Simulation summary

the reaction (CH3)2NNH2* → N(CH3)2* + NH2* on Mo(110) precovered with 1.1 PhMe per nm², 1.75 nm² cell | rev-vdW-DF2 (remark: this method missed its lab check on clean surfaces' barriers; any barrier to entering the layer is left out) | energy of the activated complex relative to the reactant in the gas phase: -1.22 eV
dissociation of adsorbed Si₃H₈ into adsorbed SiH₃SiH₂ and SiH₃ on the Si-terminated (111) surface of C54 TiSi₂ carrying 15.4 F atoms per nm², surface cell area 1.36 nm² | RPBE//rev-vdW-DF2 (remark: the layer has a lower arrangement that the search missed; the surface itself rearranges; counts from the reactant's rearranged layer; the top may be too high, as its layer is in a higher form than the reactant's; may include a further rebuilding of the surface; only an estimate, as no saddle converged) | energy of the activated complex relative to the reactant in the gas phase: 4.05 eV